Task: estimate the RPBE//rev-vdW-DF2 result for SiH$_{2}$Cl$_{2}$* → SiH$_{2}$Cl* + Cl* on F-precovered, Si-terminated TaSi$_{2}$(10-12) (15.7 F/nm²) (supercell area of 1.53 nm²) (remark: the layer has a lower arrangement that the search missed; the surface itself rearranges; counts from the reactant's rearranged layer; the top may be too high, as its layer is in a higher form than the reactant's; the search may have missed a lower arrangement of the layer; may include a further rebuilding of the surface; it binds differently on the clean surface).
Answer: energy of the transition state less that on the clean surface, both relative to the gas 3.66 eV

Task: estimate the RPBE//rev-vdW-DF2 result for the reaction Ir(EtCp)(cod)* → Ir(cod)* + (EtCp)* on Ir(211) precovered with 7.7 CO per nm² (1.82 nm² cell, cod: 1,5-cyclooctadiene) (remark: the clean surface was searched harder than the layer; DFT didn't follow the whole path; it binds differently on the clean surface).
Answer: energy of the transition state less that on the clean surface, both relative to the gas 2.65 eV

Task: estimate the RPBE//rev-vdW-DF2 result for iodine transfer to the surface (TiI₄* → TiI₃* + I*) on Si-terminated C54-TiSi₂(111) with an initial H adatom density of 17.6 nm⁻² (lateral cell area: 1.36 nm²) (remark: the layer has a lower arrangement that the search missed; the saddle has no imaginary mode on a rigid slab; the surface itself rearranges; the layer rearranges into a lower form than its reference; the search may have missed a lower arrangement of the layer; may include a further rebuilding of the surface; it binds differently on the clean surface; the clean surface's value is doubtful).
Answer: energy of the transition state less that on the clean surface, both relative to the gas 1.54 eV

Task: estimate the rev-vdW-DF2 result for the step CH$_{3}$CH$_{2}$OH* → CH$_{3}$CH$_{2}$O* + H* on COD-precovered Ru(0001) (1.3 COD/nm²) (1.59 nm² cell, cod: 1,5-cyclooctadiene) (remark: this method missed its lab check on clean surfaces' barriers; it binds differently on the clean surface; the clean surface's cell may differ in width).
Answer: energy of the transition state less that on the clean surface, both relative to the gas -0.01 eV

Q: What does r2SCAN+rVV10//rev-vdW-DF2 give for the reaction AlH3(N(CH3)3)* → AlH3* + N(CH3)3* on Al/Sc-terminated Al3Sc(111) precovered with 2.5 Me-amd per nm² (2.03 nm² cell, Me-amd: N,N'-dimethylacetamidinate) (remark: the same calculation in rev-vdW-DF2 missed its lab check on clean surfaces' barriers; the layer rearranges into a higher form than its reference, and a lower one may exist; only an estimate, as no saddle converged; the clean surface's cell may differ in width)?
A: The energy of the transition state less that on the clean surface, both relative to the gas is 0.36 eV.

Task: estimate the optB88-vdW//rev-vdW-DF2 result for the reaction Ru(chd)(CO)3* → Ru(CO)3* + chd* on Al-terminated RuAl(100) precovered with 4.3 C2H5 per nm² (1.61 nm² cell, chd: 1,3-cyclohexadiene) (remark: the same calculation in rev-vdW-DF2 missed its lab check on clean surfaces' barriers; the clean surface's value is doubtful; it binds differently on the clean surface).
Answer: energy of the transition state less that on the clean surface, both relative to the gas 0.50 eV

Q: What does RPBE//rev-vdW-DF2 give for the surface reaction CH$_{3}$CH$_{2}$I* → CH$_{3}$CHI* + H* over Rh(111) at a Me-amd coverage of 2.5 per nm² (1.57 nm² cell, Me-amd: N,N'-dimethylacetamidinate) (remark: the barrier may be too high, as the path starts above the reactants' lowest state; the clean surface's cell may differ in width; the clean surface's value is doubtful)?
A: The energy of the transition state less that on the clean surface, both relative to the gas is 1.97 eV.

Task: estimate the optB88-vdW//rev-vdW-DF2 result for the reaction SiH$_{2}$I$_{2}$* → SiHI$_{2}$* + H* on Ru/Si-terminated CsCl-type RuSi(110) with 2.1 trimethylenemethane (tmm) per nm² preadsorbed (0.97 nm² cell, tmm: trimethylenemethane) (remark: the same calculation in rev-vdW-DF2 missed its lab check on clean surfaces' barriers; the surface itself rearranges; the layer rearranges into a higher form than its reference, and a lower one may exist; the barrier may be too low, as DFT didn't follow the whole path; the clean surface's value is doubtful).
Answer: energy of the transition state less that on the clean surface, both relative to the gas 0.22 eV

Q: What does r2SCAN+rVV10//rev-vdW-DF2 give for the reaction CH3C(C)O* → CH3CC* + O* on Si-terminated MnP-type RhSi(011) (axes b < a < c) precovered with 15.2 Si per nm² (1.58 nm² cell) (remark: the same calculation in rev-vdW-DF2 missed its lab check on clean surfaces' barriers; the barrier may be too high, as the path starts above the reactants' lowest state; the surface itself rearranges; the clean surface was searched harder than the layer)?
A: The energy of the transition state less that on the clean surface, both relative to the gas is -0.77 eV.

Q: What does rev-vdW-DF2 give for *CH$_{3}$OH → *CH$_{3}$O + *H on C$_{6}$H$_{6}$*-precovered Mo(321), 1.2 C$_{6}$H$_{6}$* nm⁻² (supercell area of 1.67 nm²) (remark: this method missed its lab check on clean surfaces' barriers; the clean surface's cell may differ in width)?
A: The energy of the transition state less that on the clean surface, both relative to the gas is 0.08 eV.

Q: What does rev-vdW-DF2 give for the reaction Cu(dmap)2* → Cu(CH3N(CH3)CH2C(CH3)O)(dmap)* + H* on Al-terminated θ-CuAl2(001) precovered with 5.5 C2H5 per nm² (1.83 nm² cell, dmap: 1-dimethylamino-2-propoxide) (remark: this method missed its lab check on clean surfaces' barriers; the surface itself rearranges; the layer rearranges into a higher form than its reference, and a lower one may exist; the clean surface was searched harder than the layer)?
A: The energy of the transition state less that on the clean surface, both relative to the gas is 4.51 eV.

Q: What does optB88-vdW//rev-vdW-DF2 give for the AlCl₃F* → AlCl₃* + F* elementary reaction on Al-terminated Al₃Ta ((110) facet) with an F precoverage of 8.6 per nm² (lateral cell area: 1.4 nm²) (remark: the same calculation in rev-vdW-DF2 missed its lab check on clean surfaces' barriers; the surface itself rearranges; only an estimate, as no saddle converged; it binds differently on the clean surface)?
A: The energy of the transition state less that on the clean surface, both relative to the gas is 1.78 eV.

Q: What does RPBE//rev-vdW-DF2 give for the surface reaction Si$_{3}$H$_{8}$* + I* ⟶ SiH$_{3}$SiH$_{2}$SiH$_{2}$* + HI* over Si-terminated NbSi$_{2}$(10-12) with 5.2 nm⁻² of preadsorbed I (supercell area of 1.53 nm²) (remark: the barrier may be too high, as the path starts above the reactants' lowest state; the surface itself rearranges; it binds differently on the clean surface; the clean surface's value is doubtful)?
A: The energy of the transition state less that on the clean surface, both relative to the gas is 1.52 eV.

Q: What does r2SCAN+rVV10//rev-vdW-DF2 give for the surface reaction MoOCl$_{4}$_ad → MoCl$_{4}$_ad + O_ad on Si-terminated MoSi$_{2}$(112) (tetragonal phase) in the presence of 7.3 coadsorbed H per nm² (supercell area of 1.24 nm²) (remark: the same calculation in rev-vdW-DF2 missed its lab check on clean surfaces' barriers; the barrier may be too high, as the path starts above the reactants' lowest state; the surface itself rearranges; the layer rearranges into a higher form than its reference, and a lower one may exist; the clean surface's value is doubtful)?
A: The energy of the transition state less that on the clean surface, both relative to the gas is 1.59 eV.

Task: estimate the optB88-vdW//rev-vdW-DF2 result for the reaction Ni(CH2CHCH2)(Cp)* → Ni(cyclo[CCHCHCHCH])(CH2CHCH2)* + H* on Al/Ni-terminated NiAl(110) precovered with 22.4 Ni per nm² (supercell area of 0.94 nm²) (remark: the same calculation in rev-vdW-DF2 missed its lab check on clean surfaces' barriers; the barrier may be too high, as the path starts above the reactants' lowest state; only an estimate, as no saddle converged; it binds differently on the clean surface).
Answer: energy of the transition state less that on the clean surface, both relative to the gas -2.30 eV

Q: What does RPBE//rev-vdW-DF2 give for C$_{2}$H$_{5}$* → CH$_{3}$CH* + H* on C-precovered, Al-terminated Al$_{3}$Ti(110) (10.7 C/nm²) (supercell area of 1.4 nm²) (remark: the layer has a lower arrangement that the search missed; the barrier may be too high, as the path starts above the reactants' lowest state; the surface itself rearranges; counts from the reactant's rearranged layer; the top may be too high, as its layer is in a higher form than the reactant's; may include a further rebuilding of the surface)?
A: The energy of the transition state less that on the clean surface, both relative to the gas is -0.23 eV.

Task: estimate the optB88-vdW//rev-vdW-DF2 result for the reaction Si2H6* → SiH3SiH2* + H* on Si-terminated NiSi2(111) precovered with 15.6 Si per nm² (1.15 nm² cell) (remark: the same calculation in rev-vdW-DF2 missed its lab check on clean surfaces' barriers; it binds differently on the clean surface).
Answer: energy of the transition state less that on the clean surface, both relative to the gas 0.24 eV

Task: estimate the RPBE//rev-vdW-DF2 result for the reaction NiCp(NO)* → Ni(NO)* + (Cp)* on Ni-terminated δ-Ni2Si(100) (axes b < a < c) precovered with 13.4 Si per nm² (supercell area of 1.05 nm²) (remark: the barrier may be too high, as the path starts above the reactants' lowest state; the surface itself rearranges; the clean surface was searched harder than the layer; DFT didn't follow the whole path; it binds differently on the clean surface).
Answer: energy of the transition state less that on the clean surface, both relative to the gas 0.42 eV

Q: What does RPBE//rev-vdW-DF2 give for the reaction AlCl3* → AlCl2* + Cl* on Al/Co-terminated CoAl(110) precovered with 6.6 Cl per nm² (0.91 nm² cell) (remark: the saddle has no imaginary mode on a rigid slab; the layer rearranges into a higher form than its reference, and a lower one may exist)?
A: The energy of the transition state less that on the clean surface, both relative to the gas is 1.75 eV.

Q: What does rev-vdW-DF2 give for the surface step WCl$_{6}$* + H* → WCl$_{5}$* + HCl* on the Si-terminated (112) surface of tetragonal WSi$_{2}$ with 7.2 pre-adsorbed H per nm² (supercell area of 1.24 nm²) (remark: this method missed its lab check on clean surfaces' barriers; the layer rearranges into a higher form than its reference, and a lower one may exist; the clean surface's value is doubtful)?
A: The energy of the transition state less that on the clean surface, both relative to the gas is 1.39 eV.

Q: What does optB88-vdW//rev-vdW-DF2 give for the reaction Ni(tmeda)Cl2* + H* → Ni(tmeda)Cl* + HCl* on Ni/Si-terminated NiSi(111) precovered with 2.6 H per nm² (1.54 nm² cell, tmeda: tetramethylethylenediamine) (remark: the same calculation in rev-vdW-DF2 missed its lab check on clean surfaces' barriers; it binds differently on the clean surface; the clean surface's cell may differ in width; the clean surface's value is doubtful)?
A: The energy of the transition state less that on the clean surface, both relative to the gas is 0.87 eV.

Q: What does optB88-vdW//rev-vdW-DF2 give for the reaction Co(iPr-amd)2* → Co(CH3CH(CH2)NC(CH3)NCH(CH3)CH3)(iPr-amd)* + H* on Co/Si-terminated CoSi(100) precovered with 20.5 Co per nm² (1.56 nm² cell, iPr-amd: N,N'-diisopropylacetamidinate) (remark: the same calculation in rev-vdW-DF2 missed its lab check on clean surfaces' barriers; the clean surface was searched harder than the layer)?
A: The energy of the transition state less that on the clean surface, both relative to the gas is -0.52 eV.